At the r²SCAN level, CsLa3SnTe3 (R3m) shows an energy of formation of -1.6 eV per atom.
At the r²SCAN level, ScCsF4 (P-62m) shows an energy of formation of -3.9 eV per atom.
At the r2SCAN+rVV10 level, H12O21N6 (C2) shows an energy of formation of -0.6 eV per atom.
According to GGA-PBEsol, ordered BaSc2OsSn0.5Ge0.5 (P4/nmm) has an energy of formation of -0.6 eV per atom.